DFT results

Within r2SCAN meta-GGA, a near-interface Ge dangling bond backed by three Ge, Al₂O₃ on Ge(001) (0.6 Å into the Ge from interface 2, the lower (001) face of Ge against Al2O3, total charge -1, reaction: Ge-H + H in a bond of the channel → bare Ge + H2) (remark: one path at one site in one model; the bonds that change differ from those named; the products have a lower arrangement; not checked against measurements) is found to have an energy of the final state relative to the neutral dangling bond alone, H2 in the gas and an electron at the conduction edge of Ge of 0.11 eV.